Calculated properties

Crystal & Symmetry & System & Method & H height above the topmost atom of the film [Å] & Minimum distance between adsorbed H and its nearest Si neighbor [Å] & Minimum distance between adsorbed H and its nearest Ti neighbor [Å] \\
\hline
titanium disilicide & Fddd & suspended (010)-oriented film, 1.24 nm in thickness,, shortest axis: a, longest axis: c, atomic layers: 18, termination: Si on both faces (cut 0.72 Å above the next Ti layer), top-face adsorbate: ordered H, coverage: 4.9 atoms/nm² & r2SCAN & 0.72 & 1.62 & 1.92 \\